strained cells' levels (r2SCAN, without spin-orbit coupling) predicts that CdBeSe$_2$ [I$\bar{4}$2d] has a CBM deformation potential E$_{def}$ of 4.9 eV.
strained cells' levels (r2SCAN, without spin-orbit coupling) gives Zn$_2$GeS$_4$ [I$\bar{4}$2m] a CBM deformation potential E$_{def}$ of 4.4 eV.
strained cells' levels (r2SCAN, without spin-orbit coupling) predicts that wurtzite-stannite Cu$_2$CdSiS$_4$ has a CBM deformation potential E$_{def}$ of 6.0 eV.
strained cells' levels (r2SCAN, without spin-orbit coupling) gives Sb$_2$TeSe$_2$ [C2/m] a CBM deformation potential E$_{def}$ of 2.9 eV.